α-quartz SiO2, As replacing O, N↑ − N↓ equivalent to 1 μB at q = 0 and 0 μB at q = -1; DD-r2SCAN (remark: a lower state was found; such values missed their lab check); emission bandwidth at 0 K for electron capture by a center of charge 0: 0.62 eV; 0 K emission peak width (FWHM) for capture of a VBM hole by the -1 charge state: 0.62 eV